Simulation summary

Ag3Ti2F14 in P-1 by r2SCAN+U → volume per atom 19.5 Å^3/atom